Simulation summary

fluorite-type CoSi2 (Fm-3m), +1% biaxial strain in the (001) plane | LDA | density of states within about 0.2 eV of the Fermi level 0.343 states/eV per atom | mean Fermi velocity 7.476 10⁵ m/s | energy relative to the unstrained cell 1.952 meV/atom | mean in-plane stress, positive in tension 2.458 GPa